Simulation summary

RbVN2 [Fd-3m, cubic] by PBEsol (remark: doubtful) => low-frequency dielectric constant 65.7
CuCNTe [P63mc, hexagonal] by PBEsol => low-frequency dielectric constant 6.0
AgReO4 [I41cd] by r2SCAN+D3(BJ) => low-frequency dielectric constant 6.4
InGaB2N4 [P3m1, trigonal] by PBEsol (remark: doubtful) => low-frequency dielectric constant 14.5
MgB2GeN4 [I-42m] by PBEsol => low-frequency dielectric constant 11.2
SiO2 [Ia-3d, cubic], (111)-plane biaxial strain: +0.75% by PBEsol => low-frequency dielectric constant 3.6 [measured: unstrained SiO2 (amorphous, fused silica): static permittivity 4 (DC)]
Ba4Ta2O9 [P63/m], +1.2% uniaxial strain along [1-100] by PBEsol => low-frequency dielectric constant 18.3
Li3GaN2 [Ia-3, cubic], (110)-plane biaxial strain: -2% by PBEsol => low-frequency dielectric constant 10.9
tetragonal ZrO2 by PBEsol => low-frequency dielectric constant 50.0 [measured: static permittivity 26 (tetragonal, ceramic, 298 K, at 100 kHz)]
GeSiO4 [Cmmm, orthorhombic], fixed SnSiO4 cell by PBEsol (remark: doubtful) => low-frequency dielectric constant 24.9
LiYbTe2 [R-3m] by PBEsol => low-frequency dielectric constant 19.9
Al6AsSb5 [Pmm2] by PBEsol (remark: doubtful) => low-frequency dielectric constant 13.3